First-principles data

## Co3Ni [Cmmm]
r2SCAN meta-GGA results
Co 3d projected DOS at the Fermi level (states/eV per Co atom): 0.78
Ni 3d projected DOS at the Fermi level (states/eV per Ni atom): 0.63

## AgGa5Sn [P4/mmm]
r2SCAN meta-GGA results
Ag 4d projected DOS at the Fermi level (states/eV per Ag atom): 0.090
Ga 4s projected DOS at the Fermi level (states/eV per Ga atom): 0.14
Ga 4p projected DOS at the Fermi level (states/eV per Ga atom): 0.30
Sn 5s projected DOS at the Fermi level (states/eV per Sn atom): 0.10
Sn 5p projected DOS at the Fermi level (states/eV per Sn atom): 0.40

## Ti4Nb4Mo [I4/mmm]
r2SCAN meta-GGA results
Ti 3d projected DOS at the Fermi level (states/eV per Ti atom): 1.44
Nb 4d projected DOS at the Fermi level (states/eV per Nb atom): 1.14
Mo 4d projected DOS at the Fermi level (states/eV per Mo atom): 0.71

## Pd5Cu2Au [Immm]
r2SCAN meta-GGA results
Pd 4d projected DOS at the Fermi level (states/eV per Pd atom): 1.17
Cu 3d projected DOS at the Fermi level (states/eV per Cu atom): 0.22
Au 5d projected DOS at the Fermi level (states/eV per Au atom): 0.078